Computed values

We ran DFT-r2SCAN on HfAgBaNaS$_4$ (I$\bar{4}$) and found that its mean atomic volume is 26.0 Å3/atom.
When Fe$_5$PtPd$_2$ (Cmmm) is calculated with EAM (force field), the Hill shear modulus is 46.71 GPa, the aggregate Young's modulus Y (VRH) is 127.4 GPa, the isotropic Poisson ratio (VRH) is 0.364, the longitudinal sound speed in the polycrystalline material is 4.414 km s⁻¹, the speed of sound (shear waves, polycrystal) is 2.043 km s⁻¹ and the Θ$_D$ (elastic) is 293.3 K.
When CuMoO4 (P4/nbm) is calculated with DFT-PBEsol (remark: doubtful: two programs disagree under PBEsol), the k (193 nm) is 1.481.
When ordered Hg$_{0.4}$Cd$_{0.6}$S$_{0.8}$Te$_{0.2}$ (R3m) is calculated with PET-OMat-S (machine-learned potential), the lowest q = 0 optical phonon frequency ν$_{opt}$ (minus sign if imaginary) is 16.69 1/cm.